We ran DFT (PBEsol) on polar orthorhombic (Pca21) Hf0.5Zr0.5O2 with In on 3.12% of the cation sites and Ta on 3.12% of the cation sites (stress-free, one quasi-random Hf15Zr15InTaO64 cell) (remark: not checked against measurements) and found that its BH is 210 GPa and its shear modulus (Voigt–Reuss–Hill average) is 107 GPa.